Computed values

- a-In-Ga-Zn-O (In:Ga:Zn = 5:1:3) containing an O_i defect, at a site where it rests at charge 0 as a peroxide ion, with O bonded to Ga at 2.03 Å, Zn at 2.14 Å, In at 2.37 Å, and O bonded to Zn at 2.13 Å, Zn at 2.21 Å, In at 2.31 Å: HSE06 hybrid DFT (remark: a learned potential made the glass; not checked against measurements, and a related check on crystals missed; a single hole may be bound too weakly; one site in one model) effective two-electron correlation energy (U_eff) -0.59 eV
- N on O's site in amorphous Ga-Zn oxide (Ga:Zn = 5:1), at an O site originally bonded to Ga at 1.87 Å, Ga at 1.93 Å, Ga at 1.95 Å: DD-PBE0 (remark: a learned potential made the glass; not checked against measurements, and a related check on crystals missed; a single hole may be bound too weakly; one site in one model) effective two-electron correlation energy (U_eff) 0.11 eV